Relaxed structures from a DFT study of the reaction In(CH3)2* → InCH3* + CH3* (decomposition of an adsorbed fragment; the group's CH3 moves to a surface In atom that is bonded to its site, and its In atom bonds to a surface In atom that is bonded to its site) at two bonded surface atoms (In-CH3 and P-In(CH3)2) on otherwise clean InP(110)

They can include metastable forms and reference structures, such as a clean host or a free molecule. Learned potentials proposed many of the starting structures, and made any amorphous part.

A slab (C3H21In31P30), relaxed in r2SCAN+rVV10 with the first 24 atoms held:
85
Lattice="12.4857 0 0 0 11.7716 0 0 0 27.5" pbc="T T F"
H 0 1.01 6
H 4.162 1.01 6
H 8.324 1.01 6
H 0 6.896 6
H 4.162 6.896 6
H 8.324 6.896 6
H 2.081 3.589 6.261
H 6.243 3.589 6.261
H 10.405 3.589 6.261
H 2.081 9.475 6.261
H 6.243 9.475 6.261
H 10.405 9.475 6.261
In 0 0 7.429
In 4.162 0 7.429
In 8.324 0 7.429
P 2.081 4.414 7.429
P 6.243 4.414 7.429
P 10.405 4.414 7.429
In 0 5.886 7.429
In 4.162 5.886 7.429
In 8.324 5.886 7.429
P 2.081 10.3 7.429
P 6.243 10.3 7.429
P 10.405 10.3 7.429
P 4.164 1.385 9.536
P 8.324 1.391 9.532
P 12.484 1.385 9.536
In 2.082 2.854 9.459
In 6.242 2.867 9.481
In 10.405 2.866 9.481
P -0.001 7.287 9.528
P 4.163 7.267 9.542
P 8.322 7.276 9.534
In 6.237 8.747 9.476
In 2.092 8.751 9.483
In 10.399 8.752 9.477
P 2.084 4.346 11.531
P 6.242 4.31 11.587
P 10.402 4.312 11.594
In 4.182 5.812 11.626
In 8.318 5.795 11.588
In 12.473 5.806 11.576
P 2.083 10.174 11.612
P 6.248 10.177 11.595
P 10.398 10.183 11.596
In 0 11.654 11.574
In 4.168 11.656 11.577
In 8.319 11.674 11.578
P 0.003 1.401 13.64
P 8.29 1.408 13.647
In 2.104 2.86 13.589
P 4.176 1.392 13.65
In 10.387 2.848 13.723
P 4.169 7.212 13.733
P 0.014 7.288 13.673
P 8.314 7.267 13.684
In 6.208 8.731 13.743
In 10.394 8.742 13.745
In 6.215 2.932 13.765
In 2.138 8.738 13.776
In 8.283 5.37 15.346
In 12.362 5.39 15.304
In 4.182 11.292 15.341
In 8.317 11.289 15.299
In 12.467 11.285 15.309
P 2.122 4.315 15.713
In 4.329 5.799 15.891
P 6.243 4.118 15.998
P 10.362 4.104 15.98
P 6.253 10.034 15.963
P 10.394 10.041 15.958
P 2.076 10.077 15.978
H 11.774 1.633 17.076
H 4.691 1.718 17.114
In 1.982 2.267 17.187
H 3.08 7.499 17.636
C 4.043 6.99 17.681
C 0.06 1.516 17.839
H 4.834 7.737 17.751
C 3.909 1.535 17.855
H 3.862 0.482 18.136
H 0.132 0.48 18.174
H 4.076 6.341 18.557
H 4.192 2.108 18.742
H 12.227 2.128 18.688

A slab (C3H21In31P30), relaxed in r2SCAN+rVV10 with the first 24 atoms held:
85
Lattice="12.4857 0 0 0 11.7716 0 0 0 27.5" pbc="T T F"
H 0 1.01 6
H 4.162 1.01 6
H 8.324 1.01 6
H 0 6.896 6
H 4.162 6.896 6
H 8.324 6.896 6
H 2.081 3.589 6.261
H 6.243 3.589 6.261
H 10.405 3.589 6.261
H 2.081 9.475 6.261
H 6.243 9.475 6.261
H 10.405 9.475 6.261
In 0 0 7.429
In 4.162 0 7.429
In 8.324 0 7.429
P 2.081 4.414 7.429
P 6.243 4.414 7.429
P 10.405 4.414 7.429
In 0 5.886 7.429
In 4.162 5.886 7.429
In 8.324 5.886 7.429
P 2.081 10.3 7.429
P 6.243 10.3 7.429
P 10.405 10.3 7.429
P 4.177 1.389 9.531
P 8.312 1.385 9.532
In 2.085 2.847 9.457
In 10.4 2.849 9.456
In 6.244 2.874 9.479
P 0.004 7.286 9.521
P 8.318 7.276 9.545
In 2.092 8.745 9.475
In 10.403 8.747 9.474
In 6.234 8.752 9.486
P -0.001 1.375 9.556
P 4.166 7.262 9.554
P 2.084 4.336 11.524
P 10.409 4.342 11.518
P 6.242 4.305 11.595
In 0.009 5.809 11.58
In 4.176 5.803 11.643
In 8.309 5.793 11.604
P 6.243 10.14 11.642
P 2.118 10.197 11.587
P 10.369 10.195 11.587
In 0.001 11.626 11.594
In 4.192 11.676 11.58
In 8.292 11.676 11.585
P 4.141 1.422 13.65
P 8.318 1.434 13.646
In 2.074 2.927 13.632
In 10.423 2.884 13.598
P 0.024 7.378 13.554
P 0.01 1.386 13.712
In 2.166 8.736 13.716
In 10.379 8.734 13.716
In 6.211 2.905 13.756
P 4.147 7.126 13.805
P 8.332 7.178 13.763
In 6.203 8.647 13.794
In 0.002 11.165 15.304
In 4.177 11.293 15.293
In 8.313 11.291 15.27
In 8.23 5.272 15.467
P 10.599 4.331 15.705
In 0.037 6.094 15.703
P 1.921 4.294 15.757
P 10.364 10.014 15.942
In 4.252 5.68 16.004
P 2.121 10.022 15.953
P 6.249 10.05 15.955
P 6.196 3.999 16.056
In 0.042 2.822 16.614
C 12.413 7.108 17.618
H 2.991 7.383 17.724
H 0.639 7.932 17.651
C 3.978 6.924 17.756
H 11.407 7.501 17.759
H 4.736 7.708 17.764
H 11.408 0.649 17.879
H 0.702 0.576 18.078
C 12.313 1.227 18.065
H 0.16 6.398 18.414
H 4.074 6.309 18.651
H 12.223 1.721 19.035

A slab (C3H21In31P30), relaxed in r2SCAN+rVV10 with the first 24 atoms held:
85
Lattice="12.4857 0 0 0 11.7716 0 0 0 27.5" pbc="T T F"
H 0 1.01 6
H 4.162 1.01 6
H 8.324 1.01 6
H 0 6.896 6
H 4.162 6.896 6
H 8.324 6.896 6
H 2.081 3.589 6.261
H 6.243 3.589 6.261
H 10.405 3.589 6.261
H 2.081 9.475 6.261
H 6.243 9.475 6.261
H 10.405 9.475 6.261
In 0 0 7.429
In 4.162 0 7.429
In 8.324 0 7.429
P 2.081 4.414 7.429
P 6.243 4.414 7.429
P 10.405 4.414 7.429
In 0 5.886 7.429
In 4.162 5.886 7.429
In 8.324 5.886 7.429
P 2.081 10.3 7.429
P 6.243 10.3 7.429
P 10.405 10.3 7.429
P 8.335 1.385 9.533
P 12.471 1.388 9.53
In 2.077 2.848 9.457
In 6.246 2.846 9.452
In 10.403 2.874 9.478
P 4.16 7.286 9.52
P 8.33 7.277 9.544
In 2.071 8.745 9.473
In 6.246 8.747 9.473
In 10.412 8.754 9.485
P 4.162 1.373 9.556
P 12.482 7.264 9.552
P 2.078 4.339 11.52
P 6.24 4.343 11.513
P 10.408 4.308 11.592
In 4.155 5.809 11.578
In 8.34 5.796 11.605
In 12.472 5.806 11.641
P 10.404 10.139 11.641
P 2.044 10.198 11.582
P 6.278 10.191 11.588
In 4.162 11.625 11.595
In 8.353 11.674 11.584
In 12.454 11.674 11.577
P 0.021 1.419 13.645
P 8.33 1.437 13.641
In 2.086 2.926 13.626
In 6.225 2.888 13.593
P 4.137 7.379 13.553
P 4.153 1.39 13.709
In 10.439 2.904 13.749
In 1.996 8.738 13.71
In 6.27 8.732 13.72
P 0.018 7.123 13.804
P 8.318 7.178 13.767
In 10.448 8.646 13.795
In 4.169 11.173 15.304
In 8.344 11.296 15.266
In 12.475 11.296 15.292
In 8.421 5.267 15.469
P 6.043 4.342 15.699
In 4.102 6.097 15.702
P 2.234 4.285 15.755
P 2.049 10.028 15.943
P 6.291 10.023 15.94
In 12.396 5.669 16.002
P 10.405 10.05 15.955
P 10.453 3.988 16.051
In 4.131 2.821 16.602
H 0.778 7.785 17.496
C 4.163 7.101 17.623
C 0.143 6.935 17.744
H 5.031 7.758 17.663
H 3.258 7.691 17.757
H 5.225 0.647 17.897
H 3.441 0.568 18.044
C 4.313 1.222 18.053
H 11.648 7.299 18.052
H 4.231 6.354 18.415
H 0.593 6.361 18.554
H 4.37 1.716 19.025

A slab (C3H21In31P30), relaxed in r2SCAN+rVV10 with the first 24 atoms held:
85
Lattice="12.4857 0 0 0 11.7716 0 0 0 27.5" pbc="T T F"
H 0 1.01 6
H 4.162 1.01 6
H 8.324 1.01 6
H 0 6.896 6
H 4.162 6.896 6
H 8.324 6.896 6
H 2.081 3.589 6.261
H 6.243 3.589 6.261
H 10.405 3.589 6.261
H 2.081 9.475 6.261
H 6.243 9.475 6.261
H 10.405 9.475 6.261
In 0 0 7.429
In 4.162 0 7.429
In 8.324 0 7.429
P 2.081 4.414 7.429
P 6.243 4.414 7.429
P 10.405 4.414 7.429
In 0 5.886 7.429
In 4.162 5.886 7.429
In 8.324 5.886 7.429
P 2.081 10.3 7.429
P 6.243 10.3 7.429
P 10.405 10.3 7.429
P 0.001 1.394 9.53
P 4.16 1.385 9.536
P 8.324 1.388 9.535
In 2.083 2.869 9.483
In 6.24 2.856 9.459
In 10.405 2.866 9.481
P 0.002 7.267 9.539
P 4.158 7.268 9.541
P 8.326 7.286 9.525
In 2.08 8.746 9.477
In 6.233 8.747 9.478
In 10.416 8.75 9.477
P 6.239 4.335 11.54
P 2.079 4.301 11.6
P 10.407 4.304 11.598
In 0.003 5.785 11.601
In 4.14 5.799 11.613
In 8.337 5.793 11.563
P 2.073 10.186 11.593
P 6.245 10.176 11.601
P 10.41 10.199 11.585
In 0.003 11.687 11.581
In 4.161 11.653 11.574
In 8.321 11.668 11.58
In 6.221 2.835 13.597
P 8.325 7.301 13.64
P 0.014 1.406 13.665
P 4.15 1.373 13.662
P 8.331 1.407 13.66
P 4.146 7.221 13.705
P 0.003 7.263 13.667
In 2.094 8.731 13.732
In 10.431 8.757 13.726
In 2.096 2.9 13.765
In 10.425 2.886 13.756
In 6.191 8.727 13.75
In 8.477 5.453 15.311
In 4.157 11.247 15.316
In -0.001 11.278 15.308
In 8.329 11.263 15.286
P 6.195 4.389 15.647
In 12.469 5.599 15.571
In 3.979 5.803 15.842
P 2.073 4.116 15.964
P 10.433 4.123 16.003
P 2.07 10.022 15.966
P 6.254 10.036 15.967
P 10.405 10.031 15.959
H 7.234 2.599 16.987
H 5.456 2.546 17.072
C 6.328 3.203 17.07
H 5.1 7.7 17.412
C 4.222 7.08 17.607
H 3.387 7.77 17.762
H 6.356 3.746 18.015
In 1.125 6.096 18.061
H 4.389 6.492 18.51
H 2.901 4.79 19.665
C 2.123 5.516 19.901
H 2.563 6.389 20.381
H 1.392 5.061 20.571
